[r²SCAN] TaN [No. 187], interstitial H (H_{i}) diffusion, at the highest saddle for diffusion in three dimensions, H next to 1 N, host N displaced off the lattice sites (remark: rough, from a coarse k-mesh): V_rel = 3.9 Å^3
[transition-state theory on rev-vdW-DF2//r²SCAN+rVV10] surface product of Ru(CpEt)2 + O-H* → O-Ru(CpEt)* + HCpEt on a-Ta2O5 with 4.7 OH sites per square nanometer, reaction Ru(EtCp)* + H2 → RuH(EtCp)* + H* (with that H on an atom that held the fragment), 1.27 nm² cell, gas at 10 Pa (remark: not checked against measurements; one patch of a glass that a learned potential made; the adsorbed molecule has a nearly broken bond; the product can fall back, so it assumes a further step that takes 1 s; the slab has a lower form): lg(r_net / s⁻¹) per site, competing pathways excluded, T = 150 °C = -15.5, lg(r_net / s⁻¹) per site, competing pathways excluded, T = 250 °C = -14.6, lg(r_net / s⁻¹) per site, competing pathways excluded, T = 350 °C = -14.0, lg(r_net / s⁻¹) per site, competing pathways excluded, T = 450 °C = -13.5